Simulation summary

formula, space group, system, theory, remark, density of states effective mass of holes calculated with the HSE06 hybrid functional [m0]
BaPt2S3, P4_12_12, -, "HSE06 with spin-orbit coupling where it matters, at 300 K", -, 1.24
TlPrTe2, R-3m, -, "HSE06 with spin-orbit coupling where it matters, at 300 K", without spin-orbit coupling, 0.20
Mg2Cd3Se5, I-4m2, -, "HSE06 with spin-orbit coupling where it matters, at 300 K", -, 0.88
AgAl3As2Se2, P-4m2, -, "HSE06 with spin-orbit coupling where it matters, at 300 K", -, 0.84
Dy4Te3S4, C2/m, -, "HSE06 with spin-orbit coupling where it matters, at 300 K", without spin-orbit coupling, 1.57
α-La2S3, -, -, "HSE06 with spin-orbit coupling where it matters, at 300 K", -, 0.96
CdBe4Te5, I-4m2, -, "HSE06 with spin-orbit coupling where it matters, at 300 K", -, 0.39
Ca2P2Se6, P2_1/c, -, "HSE06 with spin-orbit coupling where it matters, at 300 K", -, 3.30
PtSnS, P2_13, -, "HSE06 with spin-orbit coupling where it matters, at 300 K", -, 1.26
zinc blende AlN, -, -, "HSE06 with spin-orbit coupling where it matters, at 300 K", -, 6.77
sulvanite-type Cu3TaSe4, P-43m, -, "HSE06 with spin-orbit coupling where it matters, at 300 K", -, 1.18
Cu2Ga2Te3Se, C2, -, "HSE06 with spin-orbit coupling where it matters, at 300 K", -, 0.53
calcite LuBO3, -, carriers: holes, "HSE06 with spin-orbit coupling where it matters, at 300 K", -, 3.93
Ag3TeS, P2_1/c, carriers: holes, "HSE06 with spin-orbit coupling where it matters, at 300 K", -, 0.60
Zn2Sn2AsP3, C2, -, "HSE06 with spin-orbit coupling where it matters, at 300 K", -, 0.49
BeGeP2, I-42d, -, "HSE06 with spin-orbit coupling where it matters, at 300 K", -, 0.61